{"compound": "SnCd14Se16", "space_group": "Cm", "system": "Cu interstitial (Cu_i)", "method": "r²SCAN", "remark": "may include the filling of a band", "Cu binding energy (one added atom) [eV]": 0.12}
{"compound": "Nb2MoO8", "space_group": "P1", "system": "interstitial Cu", "method": "r²SCAN", "Cu binding energy (one added atom) [eV]": -1.28, "change in cell volume induced by one extra copper atom [Å³]": 2.4, "change in total magnetization of the cell upon insertion of one Cu atom [μ_B]": 1}